Computed values

entrance-channel complex of the gas-phase CuCl + Si2H6 → CuH + SiH3SiH2Cl exchange reaction, multiplicity = 1 by PBE0-D3(BJ)//ωB97X-D3(BJ) (remark: not checked against measurements) → H(298 K) − ΣH(free reactants, 298 K) -112.9 kJ/mol
product complex in the TiBr3 + SiBrCl3 abstraction channel of the gas-phase TiBr4 + SiCl3 reaction, doublet state by ωB97M-V//ωB97X-D3(BJ) (remark: not checked against measurements) → H(298 K) − ΣH(free reactants, 298 K) -143.9 kJ/mol
intermediate of the gas-phase reaction Hf(CH3O)3Cp + Si(NH2)4 → Hf(CH3O)2(NH2)Cp + Si(NH2)3(OCH3), singlet, with both the old and the new bonds; second reactant: a molecular model of an amino group; surface modeled: silicon nitride by ωB97M-V//ωB97X-D3(BJ) (remark: not checked against measurements) → H(298 K) − ΣH(free reactants, 298 K) -62.9 kJ/mol
post-reaction complex of the abstraction MoOCl3 + H → MoOCl2 + HCl in the gas phase, on the triplet surface by PBE0-D3(BJ)//ωB97X-D3(BJ) (remark: not checked against measurements) → H(298 K) − ΣH(free reactants, 298 K) -118.2 kJ/mol
the reactant complex of the gas-phase reaction HN(CH3)2 + SiF(OSiH3)3 → HF + Si(OSiH3)3(N(CH3)2), singlet; second reactant: a molecular model of a fluoride; surface modeled: silica by PW6B95-D3(BJ)//ωB97X-D3(BJ) (remark: not checked against measurements) → H(298 K) − ΣH(free reactants, 298 K) -31.8 kJ/mol
NiH(CH2CHCH2)···AlH2(CH2CHCH2) product complex formed by gas-phase ligand exchange between Ni(CH2CHCH2)2 and AlH3, multiplicity = 1 by ωB97M-V//ωB97X-D3(BJ) (remark: not checked against measurements) → H(298 K) − ΣH(free reactants, 298 K) -121.0 kJ/mol
product complex of the gas-phase reaction Hf(CH3O)(MeCp)2(CH3) + HOSiH2OSiH2OH → Hf(OSiH2OSiH2OH)(CH3O)(MeCp)(CH3) + MeCpH, singlet; second reactant: a molecular model of a pair of neighbouring silanols; surface modeled: silica; MeCpH: 1-methylcyclopentadiene by ωB97M-V//ωB97X-D3(BJ) (remark: not checked against measurements) → H(298 K) − ΣH(free reactants, 298 K) -79.0 kJ/mol
the reactant complex of the gas-phase ligand exchange Pt(MeCp)(CH3)3 + AlCl3 → Pt(CH3)3Cl + Al(MeCp)Cl2, singlet by PBE0-D3(BJ)//ωB97X-D3(BJ) (remark: not checked against measurements) → H(298 K) − ΣH(free reactants, 298 K) -78.4 kJ/mol